Calculated properties

With r2SCAN, we obtain for the (110) surface of Mg$_2$BN$_2$Br (C2/c) a surface energy σ of 0.7 J m-2.
Calculations on the (001) surface of ZrSiTe (P4/nmm) with r2SCAN yield a surface energy σ of 0.1 J m-2.
With r2SCAN+rVV10, we obtain for the (001) surface of SrY$_2$Te$_4$ (P2/m) a surface energy σ of 0.5 J m-2.
With r2SCAN, we obtain for the (20-21) surface of CaMg$_2$Sb$_2$ (P-3m1) a surface energy σ of 0.6 J m-2.
Calculations on the (10-14) surface of Ba$_3$NiO$_4$ (R-3c) with r2SCAN+rVV10 yield a surface energy σ of 0.8 J m-2.
With RPBE, we obtain for the (111) surface of Ru$_4$ZnP$_2$ (Pnma) (remark: perhaps lowered by a distortion) a surface energy σ of 1.6 J m-2.
Calculations on the (10-3) surface of Bi$_3$TeS$_6$ (P-1) with r2SCAN+rVV10 (remark: may be polar) yield a surface energy σ of 0.3 J m-2.
With r2SCAN, we obtain for the (103) surface of La$_2$Ni$_4$Ge$_3$As (P4mm) (without spin polarization) a surface energy σ of 1.0 J m-2.
Calculations on the (0001) surface of Sc$_3$SnN$_2$ (P6$_3$/mmc) with r2SCAN yield a surface energy σ of 2.0 J m-2.
Calculations on the (152) surface of ordered Ga$_{0.2}$Al$_{0.8}$Sb (Imm2) with r2SCAN+rVV10 yield a surface energy σ of 0.8 J m-2.
Calculations on the (111) surface of LiCdVO$_4$ (Cmcm) with r2SCAN+U yield a surface energy σ of 0.8 J m-2.
With PBEsol, we obtain for the (10-11) surface of Ta2CuGa3 (P63/mmc) a surface energy σ of 2.0 J m-2.
With r2SCAN+rVV10, we obtain for the (001) surface of Zn$_3$Sb$_2$ (C2/m) a surface energy σ of 0.4 J m-2.
With r2SCAN+rVV10, we obtain for the (101) surface of orthorhombic CaZrO$_3$ a surface energy σ of 1.5 J m-2.
With r2SCAN, we obtain for the (103) surface of GaCrSe$_3$ (Pnma) a surface energy σ of 0.4 J m-2.
With r2SCAN, we obtain for the (101) surface of HfNi$_2$Al$_5$ (I4/mmm) (without spin polarization) a surface energy σ of 1.8 J m-2.
With r2SCAN+rVV10, we obtain for the (001) surface of ZrTaSe$_4$ (P2/m) a surface energy σ of 0.2 J m-2.
With r2SCAN, we obtain for the (201) surface of Cu$_3$NbTe$_2$S$_2$ (Cmm2) (remark: may be polar) a surface energy σ of 0.6 J m-2.
With r2SCAN+rVV10, we obtain for the (0001) surface of 1T-NbTe2 (P-3m1) a surface energy σ of 0.2 J m-2.
With r2SCAN, we obtain for the (010) surface of La$_2$SiO$_5$ (P2$_1$/c) a surface energy σ of 0.9 J m-2.
Calculations on the (201) surface of Ba$_{15}$PbO$_4$F$_{24}$ (Cm) with r2SCAN yield a surface energy σ of 0.4 J m-2.
With r2SCAN, we obtain for the (11-20) surface of Hf$_5$Al$_3$C (P6$_3$/mcm) a surface energy σ of 2.0 J m-2.
Calculations on the (1-10) surface of Cu$_2$ZnSnTe$_2$Se$_2$ (P1) with r2SCAN (remark: may be polar) yield a surface energy σ of 0.4 J m-2.
Calculations on the (10-10) surface of BiAlTeO$_6$ (P312) with r2SCAN+rVV10 yield a surface energy σ of 1.2 J m-2.
With r2SCAN, we obtain for the (111) surface of epsilon-Fe$_5$Al$_8$ a surface energy σ of 1.8 J m-2.
Calculations on the (100) surface of V$_6$GaSn (Pm-3) with r2SCAN yield a surface energy σ of 2.0 J m-2.
With r2SCAN, we obtain for the (01-15) surface of CuInO$_3$ (R3m) a surface energy σ of 0.9 J m-2.
With r2SCAN, we obtain for the (001) surface of BaTi4O6 (P4/mmm) a surface energy σ of 1.2 J m-2.
With r2SCAN, we obtain for the (100) surface of Sr$_{16}$SnSi$_7$O$_{32}$ (P1) a surface energy σ of 0.9 J m-2.
With PBEsol, we obtain for the (023) surface of Ti$_2$N (Cmcm) a surface energy σ of 2.1 J m-2.
Calculations on the (101) surface of Li$_5$GaGe$_2$O$_8$ (P2$_1$) with r2SCAN yield a surface energy σ of 0.9 J m-2.
Calculations on the (100) surface of CrPSe$_3$ (C2/m) with r2SCAN+rVV10 yield a surface energy σ of 0.2 J m-2.